crystal & case & functional & remark & result \\
\hline
4H-SiC(11$\bar{2}$0) with H on all other sites & reaction SiHCl3(g) → SiHCl2* + Cl* (dissociative adsorption; SiHCl2 goes to the C atom and Cl to the Si atom) at two bonded surface atoms (bare Si and bare C), 1.07 nm² slab cell & rev-vdW-DF2//r2SCAN+rVV10 & r2SCAN+rVV10 missed its lab check on barriers & activation barrier relative to the adsorbed state 0.08 eV; ΔE‡ measured from the infinitely separated reactants -0.40 eV; reverse barrier 1.86 eV; max(E$_j$ − E$_i$) over all states i and later states j of the reaction path 0.08 eV \\
H-capped silicon (100)-(2×1) surface, one H on each atom of the dimers & reaction Si-H* + EtOH → Si-OEt* + H2 (EtOH = ethanol), lateral cell area: 1.18 nm² & HSE06-D3(BJ)//r2SCAN+rVV10 & r2SCAN+rVV10 missed its lab check on barriers & activation energy from the adsorbed state 1.47 eV; transition-state level, with the zero of energy at the separated reactants 1.14 eV \\
Cu$_2$O(100) with 5.6×10¹⁴ cm⁻² bridging OH (copper native oxide model) & reaction Ru(PhEt)(Et-chd) → C16H21Ru* + H* (by C-H scission; Ru(PhEt)(Et-chd) = (1-ethyl-1,4-cyclohexadiene)(ethylbenzene)ruthenium), lateral cell area: 1.43 nm² & r2SCAN+rVV10 & this method missed its lab check on barriers; a lower path may exist; crowded by its periodic images & activation energy from the adsorbed state 1.50 eV; transition-state level, with the zero of energy at the separated reactants 0.29 eV \\
bare Ru(0001) & reaction C2H3O2* → C2H3O* + O* at a full inhibitor layer of acetic acid (bound by AcOH → C2H3O2* + ½ H2; 7.6 per nm²), 1.57 nm² cell & r2SCAN+rVV10 & this method missed its lab check on layers' densities and losses; other bonds change too & barrier height 2.78 eV \\
Si$_{0.5}$Ge$_{0.5}$(100)-(2×1) with the dangling bond of each dimer atom saturated by one H & reaction Si-H* + Ge2H6 → Si-GeH2(GeH3)* + H2, lateral cell area: 1.22 nm² & r2SCAN+rVV10 & this method missed its lab check on barriers; one random arrangement of the alloy & activation energy from the adsorbed state 2.21 eV; transition-state level, with the zero of energy at the separated reactants 1.84 eV \\
clean Pt(111) surface & reaction RuCp2 → Ru(C5H5)* + C5H5* (RuCp2 = bis(cyclopentadienyl)ruthenium), lateral cell area: 1.07 nm² & RPBE//r2SCAN+rVV10 & r2SCAN+rVV10 missed its lab check on barriers; a higher saddle may lie on the way; crowded by its periodic images; its electronic state is in doubt; the adsorbed molecule has a nearly broken bond & activation energy from the adsorbed state 0.18 eV \\
otherwise bare Si(001)-2×1 with one Sn atom in the nearest like top site that isn't bonded to the site & reaction H* + H* → H2(g) (recombinative desorption) at neighbouring atoms of two dimers in one row (Si-H and Si-H), 2.36 nm² slab cell & rev-vdW-DF2//r2SCAN+rVV10 & r2SCAN+rVV10 missed its lab check on barriers; a bare dimer is flat rather than buckled in some state & forward activation energy 1.99 eV; reverse barrier height with respect to the products in their adsorbed state 0.04 eV \\
H-covered InN(0001) surface & reaction GaCH3(g) + H* → GaH(CH3)* (insertion in a surface bond) at a surface In atom, H adatoms at 0.75 per surface atom, 1.30 nm² cell & RPBE//r2SCAN+rVV10 & not checked against measurements & activation barrier relative to the adsorbed state 0.87 eV; ΔE‡ measured from the infinitely separated reactants -0.79 eV; reverse barrier 0.19 eV \\
a-SiO$_2$, surface OH number density = 4.1 per nm² & etch step (*O)3Si(OH) + HF(g) + HF(g) → (*O)3SiF + HF(g) + H2O(g) (HF replacing OH, with a second HF as the proton's relay), 1.45 nm² cell, Si site starting with 1.60, 1.63, 1.64 and 1.64 Å bonds to O & rev-vdW-DF2//r2SCAN+rVV10 & r2SCAN+rVV10 missed its lab check on barriers; one patch of a glass that a learned potential made; one site of one small amorphous model; the surface is metastable, as it has a lower form & activation barrier relative to the adsorbed state 0.70 eV; relative energy of the transition state, with the separated reactants as zero -0.50 eV; energy barrier of the back reaction from the adsorbed products 1.05 eV; highest overall barrier between any state and a later state, with the desorption step counted 1.31 eV \\
bare Mo(110) & reaction IMe → C5H7N2* + H* (by C-H scission; IMe = 1,3-dimethylimidazol-2-ylidene), 1.12 nm² cell & r2SCAN+rVV10 & this method missed its lab check on barriers & activation energy from the adsorbed state 0.97 eV; transition-state level, with the zero of energy at the separated reactants -2.71 eV \\
germanium (100)-(2×1) surface, dimer dangling bonds each saturated by one H & reaction Ge-H* + MoO2Cl2 → Ge-Cl* + MoHO2Cl (ligand's swap with surface hydrogen), 1.28 nm² slab cell & HSE06-D3(BJ)//r2SCAN+rVV10 with a CCSD(T) cluster correction & not checked against measurements & activation barrier relative to the adsorbed state 0.96 eV; reverse barrier height with respect to the products in their adsorbed state 0.40 eV \\
β-Ga$_2$O$_3$(010), hydroxylated, terminal OH 5.8 nm⁻², bridging OH 5.8 nm⁻² & reaction O-GaMe2* + N2O → O-GaMe(OMe)* + N2 (oxidant's insertion; following O-H* + GaMe3 → O-GaMe2* + CH4; the grafted Ga is bonded to one O and one OH of the surface), 1.37 nm² slab cell & r2SCAN+rVV10 & not checked against measurements & activation barrier relative to the adsorbed state 2.15 eV; ΔE‡ measured from the infinitely separated reactants 1.74 eV; reverse barrier height with respect to the products in their adsorbed state 4.78 eV; energetic span δE, max(E$_j$ − E$_i$) with state j after state i, desorption included 2.15 eV \\
amorphous Si$_3$N$_4$ film surface with NH$_2$ and NH site densities of 4.3 and 4.3 nm⁻², respectively & reaction Ru(PhEt)(Et-chd) → Ru(PhEt)* + Et-chd (Ru(PhEt)(Et-chd) = (1-ethyl-1,4-cyclohexadiene)(ethylbenzene)ruthenium) at a full inhibitor layer of acetylacetone (enol) (bound by Hacac + NH2* → C5H7O2* + NH3; 3.4 per nm²), lateral cell area: 1.16 nm² & HSE06-D3(BJ)//r2SCAN+rVV10 & not checked against measurements; crowded by its periodic images; from a constrained structure, not a true saddle; its edge-sharing tetrahedra may be unusually reactive; one patch of a glass that a learned potential made; the slab has a lower form & activation energy from the adsorbed state 5.72 eV \\
clean GaN:Al (10$\bar{1}$0) (one Al on the closest like outermost-layer site not bonded to the site of interest) & reaction NH3(g) → NH2* + H* (dissociative adsorption; NH2 goes to the Ga atom and H to the N atom) at two bonded surface atoms (bare Ga and bare N), 1.32 nm² slab cell & rev-vdW-DF2//r2SCAN+rVV10 & r2SCAN+rVV10 missed its lab check on barriers; a higher saddle may lie on the way; the adsorbed state is at another site & activation barrier relative to the adsorbed state 1.21 eV \\
hydroxylated wurtzite ZnO(0001) with 5.6×10¹⁴ cm⁻² bridging OH groups & reaction O-H* + MoO2Cl2 → O-MoO2Cl* + HCl (first ligand exchange), 1.08 nm² slab cell & HSE06-D3(BJ)//r2SCAN+rVV10 & r2SCAN+rVV10 missed its lab check on barriers; a higher saddle may lie on the way; a more strongly bound state lies off this path; other bonds change too; the polar slab has an unscreened field & activation barrier relative to the adsorbed state 1.57 eV; energetic span δE, max(E$_j$ − E$_i$) with state j after state i, desorption included 1.61 eV \\
clean (2×4)-reconstructed (001) surface of InP with mixed dimers & reaction CBr4(g) → CBr3* + Br* (dissociative adsorption; CBr3 goes to the In atom and Br to the P atom) at the two atoms of one dimer (bare In and bare P), 2.77 nm² slab cell & rev-vdW-DF2//r2SCAN+rVV10 & r2SCAN+rVV10 missed its lab check on barriers & activation barrier relative to the adsorbed state 0.59 eV; ΔE‡ measured from the infinitely separated reactants -0.08 eV; reverse barrier 1.13 eV \\